DFT results

r2SCAN predicts that N_Si in beta-Si3N4 (charge -1, C1 symmetry) (remark: the defect has a further local mode, which wasn't calculated) has a ⟨d(N–N)⟩ over 2 N neighbors of the defect N of 1.352 Å and a net integrated spin magnetization of 0 μB.